Si0.75Ge0.25(001) channel strained to Si with HfO2/SiO2 as gate dielectric, added Sb atom (bonded to 1 O at 2.02 Å, 1 Si at 2.56 Å and 1 Ge at 2.58 Å; 0.3 Å into the Si0.75Ge0.25 from the Si0.75Ge0.25/SiO2 interface at the channel's upper face) at a Si dangling bond (backed by one Ge, one O and one Si) with Sb in place of the Si (charge 0; 0.3 Å into the Si0.75Ge0.25 from the Si0.75Ge0.25/SiO2 interface at the channel's upper face) in a stack | r2SCAN ΔSCF on HSE06 geometries (remark: atoms' shifts narrowly missed their lab check; one small model of the interface; the alloy is an ordered stand-in) | Sb 3d binding energy relative to gas-phase SbH3 (solid referenced to the Si0.75Ge0.25 valence band maximum, gas to the vacuum level): -6.96 eV